* HfO2(-111) (monoclinic, clean surface), N atom (bonded to 3 H, and to Hf of the surface; donating an H bond to O) of intact adsorbed NH3, θ = 0.76 nm⁻²: PBEsol ΔSCF on r²SCAN+rVV10 geometries (remark: its lab check passed, but had no case like this) BE(N 1s) relative to E_vac of the surface prior to adsorption (single-line experimental calibration) 405.62 eV
* underdense amorphous InGaZnO4 of density 5.53 g/cm³, Zn atom (bonded to 5 O at 1.97 to 2.42 Å), sample 1, generated by quenching, no defect introduced: r²SCAN with semicore states (remark: such values missed their lab check; a learned potential made the glass) electric quadrupole interaction constant C_Q(⁶⁷Zn) 16.6 MHz
* alpha-quartz SiO2, Ge–O defect pair (Ge(Si)–O(i)), charge +2, spin 1, about C1 symmetry, nucleus: Si with 4 O at 1.55 to 1.93 Å, 2.77 Å from the atom with the most spin: DD-PBE0 on HSE06 geometries (remark: the isotropic part lacks core polarization) ²⁹Si a_iso -7.00 MHz, ²⁹Si dipolar hyperfine coupling T (A∥ = a_iso + 2T) -2.56 MHz
* SiH3SiH2 adsorbed on Mo(110) precovered with 10.7 F per nm², 1.12 nm² cell: rev-vdW-DF2 (remark: this method missed its lab check on clean surfaces; the layer rearranges into a higher form than its reference, and a lower one may exist; the layer has a lower arrangement that the search missed) ΔEf [SiH4(g)/H2(g) reference] -1.95 eV, change in E_ads with respect to the pristine surface (positive = less strongly bound) 0.30 eV
* TiN(001)/a-Al2O3/TiN(001) stack with 5.2 extra O atoms per nm², N atom (bonded to 4 Ti at 1.96 to 2.05 Å; 4.7 Å from the defect's centre; in the electrode's outer plane) at Al on Ti's site (2.0 Å into the amorphous Al2O3 from the electrode's outer plane) in a stack: r²SCAN ΔSCF (remark: atoms' shifts narrowly missed their lab check; one small model of the interface; the stack has a lower, rebuilt form; includes a wider rearrangement of the stack; atoms move off their sites) change in the same atom's N 1s binding energy on introducing the defect -0.29 eV
* clean Ru(0001), C atom (bonded to H, O and C, and to 2 Ru of the surface) of intact adsorbed MeCHO, θ = 0.99 nm⁻²: r²SCAN ΔSCF on r²SCAN+rVV10 geometries (remark: at best metastable, as a reacted form is lower) EB(C 1s) (EF = 0, calibrated to one experimental line) 285.60 eV
* alpha-Al2O3 (R-3c, no. 167), Os incorporated on the Al sublattice (Os(Al)), spin-polarized, total moment 1 μB at charge state 0 and 0 μB at charge state -1: r2SCAN mass-weighted displacement ΔQ between charge states 0 and -1 1.29 amu^½ Å, peak atomic displacement for the 0/-1 charge-state pair 0.08 Å